DFT results

Formula & Space group & Case & Functional & Remark & Result \\
\hline
3C-SiC & F-43m & O on C's site next to a vacancy of Si, 3C polytype, charge -1, spin 1/2, about Cs symmetry, nucleus: C with 3 Si at 1.83 Å, with the most spin & DD-PBE0 on HSE06 geometries & - & isotropic HFCC for ¹³C 120 MHz; anisotropic ¹³C HFC A$_{aniso}$ (A∥ = A$_{iso}$ + 2A_aniso) 55.1 MHz; spin density integrated over the atom's Voronoi cell 0.627 electrons \\
vanadium trialuminide (Al$_{3}$V) & I4/mmm, tetragonal & 0.2 at.% excess Al, D022 structure & PBEsol + transition-state theory with r²SCAN vibrations & the same calculation in r2SCAN missed its lab check on diffusion in compounds; a lower path may exist & Arrhenius activation energy of the c-axis mass-transport diffusion coefficient of Al (not the tracer coefficient) at 300 °C 3.35 eV; log10 D_Al (cm²/s) at 100 °C, ∥ c, net transport, not tracer -44.9; log10 D_Al (cm²/s) at 300 °C, ∥ c, net transport, not tracer -29.1; log10 D_Al (cm²/s) at 400 °C, ∥ c, net transport, not tracer -24.7 \\
amorphous In-Ga-Zn oxide (In:Ga:Zn = 1:3:2) & - & O atom (bonded to 1 In, 1 Ga and 1 Zn at 1.83 to 2.19 Å), defect-free, quenched sample 4 & LAK on r²SCAN geometries & such values missed their lab check; a learned potential made the glass & ¹⁷O quadrupole coupling C_Q (eQV_zz/h) 4.16 MHz \\
gaseous Hf(OMe)4(CO) & - & name: carbonyltetramethoxohafnium & B2GP-PLYP-D3(BJ)//ωB97X-D3(BJ) & not checked against measurements & ionisation energy (vertical) 9.63 eV; adiabatic IE 8.68 eV; adiabatic electron affinity 0.29 eV; anion vertical detachment energy 1.55 eV \\
CH$_{3}$CH$_{2}$CH$_{3}$(ads) on Ir(211) & - & - & optB88-vdW//rev-vdW-DF2 & the same calculation in rev-vdW-DF2 missed its lab check on binding energies & ΔG of adsorption at 200 °C and a pressure of 10 Pa, harmonic adsorbate model 0.50 eV; ΔG of adsorption at 300 °C and a pressure of 10 Pa, harmonic adsorbate model 0.73 eV; ΔG of adsorption at 400 °C and a pressure of 10 Pa, harmonic adsorbate model 0.95 eV \\
titanium diboride (TiB$_{2}$) & P6/mmm, hexagonal & migration of the Ni interstitial & RPBE on r²SCAN geometries & not checked against measurements & in-plane migration barrier, (001) plane 0.38 eV; upper bound on the migration barrier for three-dimensional diffusion 1.43 eV \\
AlMeCl2 adsorbed on fluorinated monoclinic HfO2(-111), with 18.3 F per nm² & - & coverage 0.76 per nm², intact & HSE06-D3//r²SCAN+rVV10 & not checked against measurements; counts from the monomer, though the vapour can be largely dimers; the surface is metastable, as it has a lower form; a bond of the surface opens & adsorption energy, negative when adsorption is favourable -1.61 eV \\
clean (100)-oriented TiN surface & - & reaction HfCl4 → HfCl3* + Cl* at a full inhibitor layer of aniline (bound by aniline → C6H6N* + ½ H2; 4.5 per nm²), 1.78 nm² cell, gas at 10 Pa & transition-state theory on r²SCAN+rVV10 & not checked against measurements; from a constrained structure, not a true saddle; the inhibitors move aside, over an unknown barrier; with estimated vibrations & Arrhenius activation energy of the reaction from the adsorbed state at 250 °C 1.24 eV; log10 A (s⁻¹), reaction from the adsorbed state, 250 °C 11.6; base-10 logarithm of the unimolecular rate constant from the adsorbed state in s⁻¹ at 250 °C -0.3; log10 of the reactive sticking coefficient at 250 °C -14.2 \\
Al(dmap)I2 adsorbed on Al/Ni-terminated NiAl(110) & - & dmap: 1-dimethylamino-2-propoxide & rev-vdW-DF2 & this method missed its lab check; a bond is so stretched that an adsorbate may be little more than its pieces; some starts fell apart, so it may be short-lived & surface binding energy of the adsorbate, E$_{b}$ (negative if bound) -1.75 eV; formation energy (against Al(s), CH4(g), H2O(g), NH3(g), HI(g) and H2(g)) -0.97 eV \\
C$_{2}$H$_{4}$* dissociation to CH$_{2}$CH* + H* over the Ru/Si-terminated CsCl-type RuSi(110) slab & - & - & optB88-vdW//rev-vdW-DF2 & the same calculation in rev-vdW-DF2 missed its lab check & forward barrier E$_{a}$,fwd, referenced to the adsorbed reactant 1.01 eV; transition-state energy referenced to the vapour-phase reactant 0.09 eV \\
substrate-free (100) film of beta-Ga$_{2}$O$_{3}$ (C2/m) made up of 6 cationic layers & - & indexed on a 12.2 × 3.0 × 5.8 Å cell, at +2% biaxial strain, bare & r²SCAN+rVV10 & not checked against measurements & separation of cation layers 1 and 2 (layer 1 outermost, mean of the two faces) 2.926 Å; separation of cation layers 2 and 3 (layer 1 outermost, mean of the two faces) 2.835 Å; separation of cation layers 3 and 4 (layer 1 outermost, mean of the two faces) 2.925 Å \\
InAs (F-43m) with Ge on 3.7% of the As sites (6.6×10²⁰ cm⁻³) & - & periodic array of neutral dopants, at the undoped r2SCAN+rVV10 lattice, no spin-orbit coupling & HSE06 on r²SCAN geometries & this method missed its lab check & theoretical bandgap shift upon doping, measured between the host-like band edges -0.094 eV \\
lone antimony atom on a free-standing one-layer 1T-SnS$_{2}$ membrane with one missing S atom in the top face & - & where it lands from below & r²SCAN+rVV10 & this method missed its lab check & height above the mid-plane of the sheet -2.37 Å \\
dried amorphous SiO$_{2}$ surface exposing strained Si sites (free OH density 1.4 nm⁻²) & - & reaction SiH4 → SiH3* + H* (opening one of the surface's Si-O bonds), 1.45 nm² cell, gas at 10 Pa & transition-state theory on r²SCAN+rVV10 & this method missed its lab check on sticking probabilities; one patch of a glass that a learned potential made; the product can fall back, so it assumes a further step that takes 1 s; the slab has a lower form & log10(net TOF / s⁻¹) at 150 °C, without competing reactions -0.2; log10(net TOF / s⁻¹) at 250 °C, without competing reactions 0.1; log10(net TOF / s⁻¹) at 350 °C, without competing reactions -0.6; log10(net TOF / s⁻¹) at 450 °C, without competing reactions -2.1 \\
the reaction Ni(CH2CHCH2)2* → Ni(CH2CHCH2)* + CH2CHCH2* on Ni-terminated δ-Ni2Si(100) (axes b < a < c) & - & - & r²SCAN+rVV10//rev-vdW-DF2 & the same calculation in rev-vdW-DF2 missed its lab check & forward barrier E$_{a}$,fwd, referenced to the adsorbed reactant 0.17 eV; transition-state energy referenced to the vapour-phase reactant -3.03 eV \\
amorphous InGaZnO4 & - & Ga atom (neighbours O at 1.86, 1.87, 1.92 and 1.93 Å; nearest metal Zn at 2.98 Å; 2.33 Å from the defect) at an O vacancy (charge +2; the missing O was bonded to 2 Ga and 1 Zn; nearest metals Ga at 2.3 Å, Zn at 2.6 Å, Ga at 3.0 Å, Ga at 3.4 Å and Zn at 3.4 Å) & LAK ΔSCF on r²SCAN geometries & not checked against measurements; a learned potential made the glass; without the cell's charged background, about 0.2 eV higher per unit of positive charge & XPS chemical shift ΔE$_{b}$ of the Ga 2p level relative to its mean in the defect-free film 0.71 eV \\
amorphous In-Zn oxide (In:Zn = 2:1) & - & In atom (neighbours O at 2.03, 2.05, 2.09, 2.18 and 2.30 Å; nearest metal In at 3.13 Å; 3.71 Å from the defect) at an O vacancy (charge +1; the missing O was bonded to 1 In and 2 Zn; nearest metals Zn at 1.8 Å, In at 2.1 Å, Zn at 2.5 Å, In at 3.5 Å and In at 3.5 Å) & DFT (r2SCAN) & a learned potential made the glass; this form is never the stable one in HSE06 & local s spin magnetization inside the PAW sphere -0.001 electrons; spin-up minus spin-down p occupancy of the atom's PAW sphere -0.001 electrons; d-orbital spin population in the atom's PAW sphere 0.000 electrons \\
β-Si3N4(0001) with 6.0 OH and 6.0 NH per nm², carrying the product of O-H* + MoO2Br2 → O-MoO2Br* + HBr & - & H2 adsorbed, 1.50 nm² cell, gas at 10 Pa & transition-state theory on ωB97M-V//r²SCAN+rVV10 & not checked against measurements; the reference surface relaxed to a lower form; the slab has a lower form & log10(equilibrium coverage) of the molecularly adsorbed species at 250 °C, as a fraction of sites and with reactions neglected -7.8 \\
alpha-germanium(II) selenide & Pnma, orthorhombic & point defect Zr$_{\mathrm{Ge}}$, with the pure elements as reservoirs & r²SCAN+rVV10 with HSE06 band edges & not checked against measurements & defect formation energy at mid-gap -1.52 eV; defect charge state q (E$_{F}$ at midgap) 1 e \\
the transition state of the gas-phase reaction MoF6 + Si(NH2)4 → Mo(NH2)F5 + SiF(NH2)3 & - & singlet path; second reactant: a molecular model of an amino group; surface modeled: silicon nitride & ωB97X-D3(BJ) & - & absolute value of the imaginary frequency 115 cm^-1; sum of Hirshfeld atomic charges Σq over the fragment from reactant 1 -0.14 e \\
gaseous WF5(NEtMe)⁺ & - & doublet, cation of: (ethylmethylamido)pentafluorotungsten & ωB97X-D3(BJ) & the ion is at best metastable & shortest distance from the central tungsten atom to a ligand fluorine atom 1.805 Å; maximum centre-to-ligand W–F distance 1.821 Å; interatomic distance d(W-N) 2.155 Å; smallest angle between two W–F bonds at the same W atom 89 °; largest fluorine–tungsten–fluorine bond angle 168 °; minimum bond angle θ(F–W–N) 83 ° \\
isolated N⁰–As⁰ atom pair & - & lowest electronic state found, spin-unrestricted & scalar-relativistic r²SCAN & - & ⟨S²⟩(R = 0.4 Å) 0.08; ⟨S²⟩(R = 0.45 Å) 0.39; ⟨S²⟩(R = 0.5 Å) 2.00; ⟨S²⟩(R = 0.6 Å) 2.00; ⟨S²⟩(R = 0.7 Å) 2.01; ⟨S²⟩(R = 0.8 Å) 0.00 \\
CHCHCC* → C$_{2}$H$_{2}$* + C2* on Si-terminated CoSi$_{2}$(111) & - & - & harmonic transition-state theory on rev-vdW-DF2 & this method missed its lab check on barriers & lg(k$_{fwd}$/s⁻¹) at 200 °C 2.5; lg(k$_{fwd}$/s⁻¹) at 300 °C 4.3; lg(k$_{fwd}$/s⁻¹) at 400 °C 5.6; log10 of the reverse rate coefficient in s⁻¹ per surface site at 300 °C, for unit coverages of the reacting species 5.2 \\
polar Pca2₁ Hf$_{0.5}$Zr$_{0.5}$O$_{2}$ containing Mg on 3.12% of cation sites together with compensating O-site vacancies on 1.56% of O sites & - & (111) film at 0% biaxial strain, one quasi-random Zr16Hf15MgO63 cell, uniform polarization reversal with oxygen crossing the cation planes, through Pbcm & DFT (LDA) & the same calculation in r2SCAN+rVV10 missed its lab check; real films switch at far lower fields & forward intrinsic coercive field (maximum-slope estimate from the switching path) 17.1 MV/cm; ideal coercive field from the steepest point of the switching energy profile, backward 16.7 MV/cm \\